Calculated properties

Q: What does PET-OMat-S (machine-learned potential) give for tetragonal ordered Cr4In0.5Ga0.5 (P4/n) (periodic 2/2 multilayer)?
A: The formation energy per atom is 0.2 eV per atom.